Calculated properties

bcc Fe(001), d_slab = 7.0 Å by MEAM (force field) → surface energy per unit area 2.51 J/m² [observed: Fe (Im-3m): mean surface energy 1.95 J/m²]
Pt3Au2Cu(100) [C2/m], d_slab = 4.3 Å by BLYP (remark: doubtful: it includes the strain energy of another functional's geometry) → surface energy per unit area 1.11 J/m²
ordered Ta0.5Nb0.5P(010) [Pc], d_slab = 14.1 Å by DFT (PBE) (remark: doubtful: it includes the strain energy of another functional's geometry) → surface energy per unit area 2.34 J/m²
NiCuZn2(110) [P4/mmm], d_slab = 5.8 Å by MACE-MPA-0 (machine-learned potential) → surface energy per unit area 1.28 J/m²
orthorhombic ZnSiN2(100) [Pna21], d_slab = 5.3 Å by DFT (PBE) → surface energy per unit area 1.59 J/m²
AgCrTe2(11-20) [P-3m1], d_slab = 8.3 Å by AM05 (remark: doubtful: it includes the strain energy of another functional's geometry) → surface energy per unit area 0.47 J/m²
AgAl3(100) [C2/m], d_slab = 9.6 Å by DFT (PBEsol) (remark: doubtful: it includes the strain energy of another functional's geometry) → surface energy per unit area 0.81 J/m²
LaPt2Si2(110) [P4/nmm], d_slab = 6.4 Å by PET-MAD-S 1.6 (machine-learned potential) → surface energy per unit area 1.29 J/m²